{"compound": "MgCoTeO6", "space_group": "P312", "method": "r2SCAN+U", "V_zz(Mg) [×10²¹ V/m²]": -0.30, "quadrupole asymmetry parameter for magnesium": 0.00, "Mg quadrupolar coupling magnitude [MHz]": 1.46, "max. NQR freq. (Mg) [MHz]": 0.437, "V_zz(Co) [×10²¹ V/m²]": 13.7, "quadrupole asymmetry parameter for cobalt": 0.01}
{"compound": "C24H24Cl6Sb", "space_group": "P-1", "method": "r2SCAN+rVV10", "V_zz(Sb) [×10²¹ V/m²]": 1.43, "quadrupole asymmetry parameter for antimony": 1, "Sb quadrupolar coupling magnitude [MHz]": 18.8, "max. NQR freq. (Sb) [MHz]": 4.97}
{"compound": "F1 Np3 O7", "space_group": "Cmmm", "method": "r2SCAN+U", "V_zz(F) [×10²¹ V/m²]": 6.50, "quadrupole asymmetry parameter for fluorine": 0.26}
{"compound": "Mg3Zr", "space_group": "Pm-3m", "method": "r2SCAN", "V_zz(Mg) [×10²¹ V/m²]": 1.21, "quadrupole asymmetry parameter for magnesium": 0.00, "Mg quadrupolar coupling magnitude [MHz]": 5.82, "max. NQR freq. (Mg) [MHz]": 1.75, "V_zz(Zr) [×10²¹ V/m²]": 0.00}
{"compound": "MgCuAg14", "space_group": "Amm2", "method": "r2SCAN", "V_zz(Cu) [×10²¹ V/m²]": 1.77, "quadrupole asymmetry parameter for copper": 0.52, "Cu quadrupolar coupling magnitude [MHz]": 9.41, "max. NQR freq. (Cu) [MHz]": 4.91}
{"compound": "Be2NpI8", "space_group": "C2/m", "method": "r2SCAN+rVV10", "V_zz(Be) [×10²¹ V/m²]": -0.33, "quadrupole asymmetry parameter for beryllium": 0.15, "Be quadrupolar coupling magnitude [MHz]": 0.423, "max. NQR freq. (Be) [MHz]": 0.212}
{"compound": "Ba2 Ga5 Ge3", "space_group": "Ibam", "method": "r2SCAN", "V_zz(Ba) [×10²¹ V/m²]": 2.31, "quadrupole asymmetry parameter for barium": 0.18, "Ba quadrupolar coupling magnitude [MHz]": 13.2, "max. NQR freq. (Ba) [MHz]": 6.63}
{"compound": "C11H19NO6", "space_group": "P21", "method": "r2SCAN+rVV10", "V_zz(N) [×10²¹ V/m²]": -9.61, "quadrupole asymmetry parameter for nitrogen": 0.23, "N quadrupolar coupling magnitude [MHz]": 4.75, "max. NQR freq. (N) [MHz]": 3.84}
{"compound": "Cl1 Hf1 N1", "space_group": "R-3m", "method": "r2SCAN+rVV10", "V_zz(Hf) [×10²¹ V/m²]": 14.7, "quadrupole asymmetry parameter for hafnium": 0.00, "Hf quadrupolar coupling magnitude [MHz]": 1201, "max. NQR freq. (Hf) [MHz]": 257, "V_zz(N) [×10²¹ V/m²]": -0.67, "quadrupole asymmetry parameter for nitrogen": 0.00}
{"compound": "Sb2 Sn1 Ti5", "space_group": "I4/mcm", "method": "r2SCAN", "V_zz(Sn) [×10²¹ V/m²]": 11.8, "quadrupole asymmetry parameter for tin": 0.00, "V_zz(Sb) [×10²¹ V/m²]": 14.2, "quadrupole asymmetry parameter for antimony": 0.51, "Sb quadrupolar coupling magnitude [MHz]": 187, "max. NQR freq. (Sb) [MHz]": 53.5}
{"compound": "TaVW14", "space_group": "Cmmm", "method": "r2SCAN", "V_zz(Ta) [×10²¹ V/m²]": 1.36, "quadrupole asymmetry parameter for tantalum": 0.29, "Ta quadrupolar coupling magnitude [MHz]": 104, "max. NQR freq. (Ta) [MHz]": 22.2, "V_zz(V) [×10²¹ V/m²]": -0.89, "quadrupole asymmetry parameter for vanadium": 0.62}
{"compound": "H9 Re1 Sr1", "space_group": "P63/mmc", "method": "r2SCAN", "V_zz(Sr) [×10²¹ V/m²]": -1.54, "quadrupole asymmetry parameter for strontium": 0.00, "Sr quadrupolar coupling magnitude [MHz]": 11.3, "max. NQR freq. (Sr) [MHz]": 1.89, "V_zz(Re) [×10²¹ V/m²]": 4.67, "quadrupole asymmetry parameter for rhenium": 0.00}
{"compound": "Bi3 Br7 S1", "space_group": "P3m1", "method": "r2SCAN+rVV10", "V_zz(Bi) [×10²¹ V/m²]": -19.5, "quadrupole asymmetry parameter for bismuth": 0.11, "Bi quadrupolar coupling magnitude [MHz]": 199, "max. NQR freq. (Bi) [MHz]": 33.1, "V_zz(S) [×10²¹ V/m²]": -2.36, "quadrupole asymmetry parameter for sulfur": 0.00}
{"compound": "C4 Co1 O4 Rb1", "space_group": "C2/c", "method": "r2SCAN", "V_zz(Rb) [×10²¹ V/m²]": 3.50, "quadrupole asymmetry parameter for rubidium": 0.63, "Rb quadrupolar coupling magnitude [MHz]": 11.3, "max. NQR freq. (Rb) [MHz]": 6.01, "V_zz(Co) [×10²¹ V/m²]": 0.84, "quadrupole asymmetry parameter for cobalt": 0.56}
{"compound": "Ge1 La4 N2", "space_group": "Cmcm", "method": "r2SCAN", "V_zz(Ge) [×10²¹ V/m²]": 4.28, "quadrupole asymmetry parameter for germanium": 0.73, "Ge quadrupolar coupling magnitude [MHz]": 20.3, "max. NQR freq. (Ge) [MHz]": 3.23, "V_zz(N) [×10²¹ V/m²]": -1.36, "quadrupole asymmetry parameter for nitrogen": 0.02}
{"compound": "Mg2GaGe", "space_group": "Amm2", "method": "r2SCAN", "V_zz(Ga) [×10²¹ V/m²]": -3.07, "quadrupole asymmetry parameter for gallium": 0.25, "Ga quadrupolar coupling magnitude [MHz]": 12.7, "max. NQR freq. (Ga) [MHz]": 6.41, "V_zz(Ge) [×10²¹ V/m²]": 1.70, "quadrupole asymmetry parameter for germanium": 0.20}